LiAgS (space group R-3m) | r2SCAN+D4 with the gap of HSE06 | short-wavelength limit of anomalous group-velocity dispersion in a waveguide: 1024 nm
NaSiB6 (space group Cmce) | MPB, on r2SCAN+rVV10 with the gap of HSE06 | short-wavelength limit of anomalous group-velocity dispersion in a waveguide: 563 nm
CdI2-type SiS2 | MPB, on r2SCAN with the gap of HSE06 (remark: the shortest wavelength that was tried) | short-wavelength limit of anomalous group-velocity dispersion in a waveguide: 619 nm
LiInS2 (space group P3m1) | MPB, on r2SCAN with the gap of HSE06 | short-wavelength limit of anomalous group-velocity dispersion in a waveguide: 700 nm